Compound  Symmetry  System  Theory  Formation enthalpy [eV atom⁻¹]  expt.
gamma-stannous fluoride  -  -  rev-vdW-DF2  -2.36  SnF2 (monoclinic, C2/c): formation enthalpy = -649 kJ/mol
PtInAl  R-3m  -  DFT (PBEsol)  -0.65  -
Cs3AuPb4  Pmmn  -  DFT (r2SCAN)  -0.40  -
Ga9As7S2Cl2  Pmn21  -  vdW-DF3-opt2  -0.51  -
SbOI  Pnma  -  r2SCAN+D4  -0.93  -
KBeAs  P63/mmc  -  DFT (r2SCAN)  -0.54  -
silver chlorosodalite (Ag4Al3Si3O12Cl)  -  -  DFT (r2SCAN)  -2.36  -
rubidium bromate  R3m  -  r2SCAN+rVV10  -0.73  formation enthalpy = -367.27 kJ/mol (298 K)
ReGaSi  P4/nmm  -  DFT (r2SCAN)  -0.33  -
SrBi5  P4/mmm  -  DFT (r2SCAN)  -0.25  -
LiMoO2  P-1  -  DFT (r2SCAN)  -2.12  -
MoAl3B8  Cmmm  -  DFT (r2SCAN)  -0.12  -
LiCaLaCl6  P3  -  r2SCAN+rVV10  -2.65  -
CaNbO3(OH)  Cm  -  DFT (r2SCAN)  -2.70  -
Tl4HfSe4  C2/m  -  r2SCAN+rVV10  -0.84  -
NaAgAs2Te4  C2/m  -  r2SCAN+rVV10  -0.21  -
Ga3Si5P2  Pmma  no spin  DFT (r2SCAN)  -0.17  -
YCuSi  I41md  -  DFT (r2SCAN)  -0.70  -
Sr2RhHg  Fm-3m  -  DFT (PBEsol)  -0.26  -
SrCdO2  R-3m  -  hybrid DFT (HSE06)  -1.88  -
defect chalcopyrite HgIn2Te4  I-4  -  DFT (r2SCAN)  -0.41  -
titanium oxyfluoride  Pm  -  hybrid DFT (HSE06)  -3.44  -
ZrTi2S6  C2/m  -  r2SCAN+D4  -1.60  -
KBa4Nb3S12  P21  -  r2SCAN+rVV10  -1.69  -